Calculated properties

According to r²SCAN+rVV10, with independent particles, CaZn$_2$Ge$_2$ (space group I4/mmm) has a film k at 193 nm of 2.34 and a film refractive index at 193 nm of 0.89. At the r²SCAN+rVV10, with independent particles level, KCd$_2$Bi$_2$ (space group P4/nmm) shows a film k at 193 nm of 1.86 and a film refractive index at 193 nm of 0.64. At the r²SCAN, with independent particles level, antiperovskite Mn3PtN (space group Pm-3m) shows a film k at 193 nm of 1.92 and a film refractive index at 193 nm of 1.37. According to r²SCAN, with independent particles, LaCoGe (space group P4/nmm) has a film k at 193 nm of 1.99 and a film refractive index at 193 nm of 1.48. According to r²SCAN+rVV10, with independent particles, HgSn$_2$Bi$_2$ (space group I4/mmm) has a film k at 193 nm of 1.90 and a film refractive index at 193 nm of 0.44. According to r²SCAN with the gap of HSE06, with independent particles, zircon-type GdVO$_4$ has a film k at 193 nm of 0.86 and a film refractive index at 193 nm of 2.33. At the r²SCAN, with independent particles level, GdIrGe (space group Pnma) shows a film k at 193 nm of 2.01, a film refractive index at 193 nm of 1.95 and a thickness needed to block 193 nm light to OD 3 of 53 nm. At the r²SCAN, with independent particles level, Sr2CoScAsO3 (space group P4/nmm) shows a film k at 193 nm of 1.18, a film refractive index at 193 nm of 2.29 and a thickness needed to block 193 nm light to OD 3 of 88 nm. At the r²SCAN, with independent particles level, Hf$_2$ZnN (space group Cmcm) shows a film k at 193 nm of 1.79, a film refractive index at 193 nm of 1.94 and a thickness needed to block 193 nm light to OD 3 of 59 nm. At the r²SCAN+U with the gap of HSE06, with independent particles level, Ca₃YMn₃O₃(BO₃)₄ (space group Pm, monoclinic) shows a film k at 193 nm of 0.22 and a film refractive index at 193 nm of 1.98. According to r²SCAN, with independent particles, ZrTi2O (space group Cmmm) has a film k at 193 nm of 1.88, a film refractive index at 193 nm of 0.96 and a thickness needed to block 193 nm light to OD 3 of 60 nm. At the r²SCAN, with independent particles level, La$_2$Ni$_3$Rh (space group R$\bar{3}$m) shows a film k at 193 nm of 2.29, a film refractive index at 193 nm of 0.87 and a thickness needed to block 193 nm light to OD 3 of 50 nm.